According to ωB97X-D3(BJ), gaseous BMe2(NEt2) (name: (diethylamino)dimethylborane) has a centre-to-ligand B–C distance of 1.591 angstrom, a B–N separation of 1.407 angstrom, a C–B–C angle of 118 ° and a C–B–N interatomic angle of 121 °.
According to r2SCAN on HSE06 geometries, $\mathrm{F_{C}}$ in diamond (carbon) (charge 0, spin 3/2, about C3v symmetry, nucleus: C with 4 C at 1.54 to 1.55 Å, 2.53 Å from the atom with the most spin, mean of 3 alike) (remark: a state with opposed spins is lower; not HSE06's ground state) has a net spin within the atom's Voronoi cell of 0.019 electrons.
According to binary-encounter-Bethe (BEB) theory on Hartree-Fock orbitals with an ωB97M-V threshold, gaseous HfCp2(NH2)2 (name: diamidobis(cyclopentadienyl)hafnium) (remark: not checked against measurements; Hartree-Fock's electronic state may differ from DFT's) has a total electron-impact ionization cross section at 50 eV of 29.4 Å², a total electron-impact ionization cross section at 70 eV of 31.0 Å², a total electron-impact ionization cross section at 100 eV of 30.2 Å², a total electron-impact ionization cross section at 200 eV of 24.0 Å², a total electron-impact ionization cross section at 500 eV of 14.1 Å² and a total electron-impact ionization cross section at 1000 eV of 8.53 Å².
According to ωB97M-V//ωB97X-D3(BJ), gaseous TaCl2⁺ (cation of: tantalum dichloride) has a ground-state multiplicity of 3.
At the B2GP-PLYP-D3(BJ)//ωB97X-D3(BJ) level, the dissociative attachment process e + AsFCl → Cl + AsF⁻ in the gas phase (remark: not checked against measurements) shows a 0 K thermochemical threshold energy of 2.29 eV.
According to PBEsol, $\mathrm{B_{i}}$ in hafnium dioxide [Pca2$_{1}$] (in the lowest-energy configuration along its migration path) (remark: a rival form or path lies close; not checked against measurements) has a lowest principal elastic dipole moment at charge +3 and E$_{F}$ = E$_{v}$ (positive sign: defect expands the lattice) of 1.2 eV, a second-largest principal value of the elastic dipole tensor P$_{ij}$ at q = +3 with the Fermi level at the valence band edge (positive sign for expansion) of 13.1 eV and a largest principal value of the elastic dipole tensor in charge state +3 with the Fermi level at the VBM (positive for lattice expansion) of 18.3 eV.
According to LAK + defect scattering theory, $\mathrm{O_{i}}$ in Al$_{6}$Re [Cmcm] (remark: not checked against measurements; only the initial slope, as a whole at.% may add far less) has an isotropic average of the dilute-limit defect resistivity per at.% of 18.2 μΩ cm per at.%.
According to B2GP-PLYP-D3(BJ)//ωB97X-D3(BJ), the gas-phase dissociative ionization e⁻ + CF3Cl → CF3 + Cl⁺ + 2 e⁻ (remark: this method's mean absolute error is over its lab check's limit) has a 0 K thermochemical threshold energy of 16.44 eV.
At the a collision-limit estimate on PBE0-D3(BJ) with Lindemann falloff level, the gas-phase reaction cyclo[C(CH3)CH2CH2CHCHCH] → cyclo[C(CH3)CHCH2CHCHCH] + H (remark: not checked against measurements) shows a log₁₀ k$_{ub}$ (s⁻¹), upper bound at T = 300 °C and p(N$_{2}$) = 100 Pa of -10.6.
At the ωB97M-V//r2SCAN+rVV10 level, the reaction OH* + EtSH → SEt* + H2O (surface group's replacement) on α-Al$_{2}$O$_{3}$(0001), hydroxylated, 15.3 bridging OH groups/nm² (in-plane supercell area 1.37 nm²) (remark: not checked against measurements; the product isn't quite the equation's) shows an energy of the separated products relative to the separated reactants of 2.53 eV, an energy change from separated reactants to products still adsorbed on the surface of 1.59 eV and an E$_{des}$ (product) of 0.94 eV.
According to RPBE on rescaled rev-vdW-DF2 geometries, a single P_Rh defect on a site 0.7 Å under the stepped (211) surface of Rh (remark: the same calculation in rev-vdW-DF2 missed its lab check on pure metals) has a substitution energy of P for Rh (P referenced to gas-phase PH$_{3}$ minus 3/2 H$_{2}$, Rh to solid Rh) of -1.43 eV and a ΔE$_{seg}$ (this site minus the equivalent site at 4.5 Å depth) of -1.55 eV.
According to CCSD(T)//PBE0-D3(BJ), the gas-phase reaction Si(CH3)3(N(C(CH3)(NCH3))(CH3)) → Si(CH3)3(NC(CH3)(NCH3)) + CH3 (remark: not checked against measurements; a species has a lower, rearranged form) has an enthalpy of reaction at 298 K of 334.7 kJ/mol.
At the HSE06 on r2SCAN+rVV10 geometries level, substitutional Zr on the Ga site at the 180° domain wall lying in the (21$\bar{3}$0) plane of wurtzite GaN (kinked IDB*, kink spacing 2½ cells, migrating by kink motion, charge state +1, one defect per 87 Å² of wall) (remark: not checked against measurements; uncorrected for its images' field, which can attract the wall) shows an E$_{a}$ for the wall step through the defect, easier direction of 0.773 eV, a barrier to the wall stepping through the defect in the less favorable direction of 0.778 eV, a maximum cumulative energy rise as the domain wall passes the defect, easier direction of 1.276 eV and an overall migration barrier of the domain wall past the defect in the harder direction of 1.302 eV.
At the HSE06 level, P on Si's site next to a vacancy of Si in alpha-quartz SiO2 [P3221] (charge 0, spin 1/2, about C1 symmetry, nucleus: Si with 4 O at 1.60 to 1.62 Å, 3.59 Å from the atom with the most spin) (remark: the isotropic part lacks core polarization) shows a weakest principal silicon-29 hyperfine coupling of 0.11 MHz, a median-magnitude eigenvalue of A(²⁹Si) of 0.14 MHz and a silicon-29 hyperfine interaction along the principal axis of strongest coupling of -0.76 MHz.
According to PBE0-D3(BJ)//ωB97X-D3(BJ), gaseous IrOI (name: iodooxoiridium) (remark: not checked against measurements; a ground state's spin is unsure) has a vertical IE of 9.27 eV, an IP_ad of 9.16 eV and an adiabatic electron affinity E$_{ea}$ of 2.70 eV.
At the r2SCAN level, hafnium digermanide [Cmcm] (at the r2SCAN equilibrium geometry, lattice constants ordered c < a < b) shows a mean Fermi velocity v$_{F}$ of 6.81 ×10⁵ m/s.
At the RPBE + transition-state theory with a kT/h prefactor level, a regular Si-Si bond near the interface of Si4O5N2 on Si(001) (0.1 Å into the amorphous Si4O5N2 from interface 2, total charge 0, reaction: Si-Si + H2 → Si-H + H-Si) (remark: one path at one site in one model; more than one step, with one saddle converged; not checked against measurements) shows a log10 of the zero-point-energy-corrected forward reaction frequency in Hz (s⁻¹) at 125 °C of -11.2, a log10 of the zero-point-energy-corrected forward reaction frequency in Hz (s⁻¹) at 400 °C of -1.1, a common logarithm of the zero-point-corrected back-reaction rate in s⁻¹ at 125 °C of 3.9 and a common logarithm of the zero-point-corrected back-reaction rate in s⁻¹ at 400 °C of 7.8.
According to HSE06 ΔSCF on r2SCAN+rVV10 geometries, a C atom (bonded to 3 H and C) of intact adsorbed EtSH on bare, unpassivated (110) GaAs (coverage = 0.74/nm2) (remark: not checked against measurements) has a C 1s core-level shift vs. C bonded to 3 H and C in gaseous EtSH of -0.55 eV.
At the transition-state theory on r2SCAN+rVV10 level, the reaction Ru(EtCp)(dmpd) → Ru(EtCp)* + dmpd* (Ru(EtCp)(dmpd) = (2,4-dimethylpentadienyl)(ethylcyclopentadienyl)ruthenium) at a full inhibitor layer of acetic acid (bound by AcOH → C2H3O2* + ½ H2; 5.6 per nm²), less one molecule per cell, on bare TiN(100) (1.78 nm² cell, gas at 10 Pa) (remark: not checked against measurements; a product has no bond to the surface, and might desorb; from a constrained structure, not a true saddle; with estimated vibrations) shows a log10 of the reverse rate constant in s⁻¹ at 250 °C of -3.0.
At the r2SCAN+rVV10 level, ZnO(10$\bar{1}$0)-supported Cu_6 (clean surface, wurtzite phase) (most stable configuration found, no reaction with the surface) (remark: this method missed its lab check) shows an energy per atom to break the cluster up completely into isolated adatoms on the surface of 0.96 eV, an energy to remove one atom from the cluster as an isolated adatom of 1.37 eV, an E/atom above the bulk metal of 1.07 eV, an average binding energy per atom of the supported cluster, free-atom reference (positive = bound) of 3.06 eV, a fragmentation energy into adsorbed clusters of 4 and 2 atoms of 1.40 eV and a fragmentation energy into adsorbed clusters of 3 and 3 atoms of 1.46 eV.
According to r2SCAN-D4//PBE0-D3(BJ), the gas-phase reaction Zr(NEt2)4 + H2O → Zr(NEt2)3(OH) + HNEt2 (remark: not checked against measurements) has an enthalpy of reaction at 298 K of -67.8 kJ/mol.
At the r2SCAN+rVV10//rev-vdW-DF2 level, Mo((CH3)3CN)2(C2H5)Cl adsorbed on Mo(110) (remark: the same calculation in rev-vdW-DF2 missed its lab check; a bond is so stretched that an adsorbate may be little more than its pieces; some starts fell apart, so it may be short-lived) shows a formation energy (reference states: Mo(s), CH$_{4}$(g), NH$_{3}$(g), HCl(g), H$_{2}$(g)) of 3.14 eV.
According to ωB97M-V/SMD//B3LYP-D4, the second transition state in the aqueous cleavage of the Ge-H bond of GeH(GeH3)2-H (a cluster model of germanium) by OH⁻ (3 further explicit waters, etchant at 1 mol/L, direct path with no adduct; at this point: H transfer) has an IAO net charge q(Ge) of the central atom of 0.57 e and an IAO atomic charge on the departing H atom of -0.47 e.
According to HSE06 ΔSCF on r2SCAN+rVV10 geometries, an O atom (bonded to C; 4.1 Å above the adsorbate-free surface's top heavy atom) of intact adsorbed Mo(CO)6 on adsorbate-free Si(100) with buckled Si-Si dimers in a p(2×2) arrangement (coverage = 0.85/nm2) (remark: its lab check passed, but had no case like this; at best metastable, as a reacted form is lower; less sure, as electrons probably drifted into a level that the hole pulls down) has an O 1s core ionization energy (relative to the vacuum level of the surface with no adsorbate, calibrated using one experimental peak) of 539.01 eV.
At the r2SCAN level, $\mathrm{Fe_{Cu}}$ in copper shows a local magnetic moment on the solute atom of 2.9 μB and a difference in total spin moment between the defective and perfect supercells, M(defect) − M(perfect) of 3.0 μB.
At the HSE06 level, the $\mathrm{V_{C}}$-$\mathrm{V_{Si}}$ complex in β-carborundum (3C polytype, charge +1, spin 3/2, about C3v symmetry, nucleus: Si with 4 C at 1.85 to 1.89 Å, 1.85 Å from the atom with the most spin, mean of 3 alike) (remark: a state with opposed spins is lower; not HSE06's ground state; the isotropic part lacks core polarization) shows an isotropic HFCC of ²⁹Si of 11.0 MHz and a silicon-29 dipolar hyperfine coupling constant (A∥ − A$_{iso}$)/2 of 0.10 MHz.
According to RPBE//r2SCAN+rVV10, the reaction Ge2H6(g) → GeH3* + GeH3* (dissociative adsorption) at the two atoms of one dimer (bare Si and bare Si) on Si$_{0.5}$Ge$_{0.5}$(001) 2×1 surface with spectator H adatoms away from the reaction site, its in-plane lattice fixed to that of Si (−2.0% strain) (in-plane supercell area 2.36 nm²) (remark: not checked against measurements; one random arrangement of the alloy) has a binding energy before reaction (negative if bound) of 0.26 eV and a reaction energy from separated reactants to product of -1.76 eV.
At the r2SCAN with HSE06 band edges level, $\mathrm{Mo_{Al}}$ in GaAl$_{7}$N$_{8}$ [Cm] (chemically ordered alloy, 4b position with a first shell of 4 N at a mean radius of 1.89 Å, growth most favourable to this defect, μ − μ$_{element}$ = -0.16 eV for Mo and -2.23 eV for Al) (remark: an unsure finite-size correction; not checked against measurements) shows a formation energy at the VBM for charge state +3 of -3.13 eV and a formation energy at the VBM for charge state -3 of 19.32 eV.
According to PBEsol, V_Pd–V_Al complex in PdAl [P2$_{1}$3] (remark: the same calculation in r2SCAN missed its lab check on diffusion in compounds) has a diffusion energy barrier of 0.78 eV and an E$_{a}$ of diffusion including the defect formation energy, stoichiometric compound at 300 °C of 4.17 eV.
According to r2SCAN+rVV10//rev-vdW-DF2, CH$_{4}$ adsorbate on NbSi$_{2}$(10$\bar{1}$2), Si-terminated (remark: the same calculation in rev-vdW-DF2 missed its lab check) has an adsorption energy E$_{ads}$ (negative = bound) of -0.14 eV.
According to PBEsol (partly with r2SCAN force constants) + T-matrix and Boltzmann transport, $\mathrm{Ge_{Ga}}$ in IGZO [R3m] (ordered host, defect charge +1, defect density 1E20/cm³, carrier scattering of phonons omitted, direction-averaged) (remark: the same calculation in r2SCAN missed its lab check on dopants that give free carriers; the defect's scattering is probably a little low; the real, disordered material conducts heat much less well; probably a little high, from the phonon mesh) has a suppression of the phonon thermal conductivity at room temperature of 1.9 % and a thermal resistivity increment ΔW (300 K) of 0.83 m K/kW.
At the r2SCAN+rVV10//rev-vdW-DF2 level, the surface reaction cyclo[C(CHCH)CCHCHCH](ads) → cyclo[C(CCH)CCHCHCH](ads) + H(ads) on Ir(211) (remark: not checked against measurements) shows a ΔE$_{r}$ (each adsorbed species calculated separately) of -0.49 eV.